compound, functional, remark, energy of the pair of substitutional Al and a vacancy on Cu sites above the most stable state of Al there [eV]
Al migration in bulk Cu, RPBE, the same calculation in r2SCAN missed its lab check, 0.99